First-principles data

compound, system, method, remark, result
a Si dangling bond (backed by three Si) with added O near the interface of Si2N2O on Si(001), 1.0 Å into the Si from interface 2, HISS, "one site in one model; the site was built around H, so may be tight; a lower structure may be missing; the passivant also bonds to other atoms; not checked against measurements", "E(products) − E(reactants) for passivation by atom exchange with molecular O2, with εF at silicon midgap -3.78 eV; H2O-based passivation reaction energy with H2 by-product (negative if exothermic), Fermi energy at mid-gap of silicon -1.02 eV"
N vacancy with added O near the interface of Si3N4 on the polar faces of GaN, "1.2 Å into the amorphous Si3N4 from interface 1, the Ga face, (0001), of GaN against Si3N4", r2SCAN, one site in one model; not checked against measurements, "energy change upon passivation, with atoms supplied by or released as O2 molecules and the Fermi energy at the center of the GaN bandgap (negative when exothermic) -6.09 eV; passivation reaction energy (negative if exothermic) from H2O, releasing H2 (Fermi level at mid-gap of GaN) -3.61 eV"
nitrogen vacancy with an added oxygen atom near the interface of Al2O3 deposited on GaN(0001), "0.9 Å into the GaN from interface 2, the N face, (000-1), of GaN against Al2O3", HSE06, one site in one model; not checked against measurements, "energy change upon passivation, with atoms supplied by or released as O2 molecules and the Fermi energy at the center of the GaN bandgap (negative when exothermic) -4.86 eV; passivation reaction energy (negative if exothermic) from H2O, releasing H2 (Fermi level at mid-gap of GaN) -2.25 eV"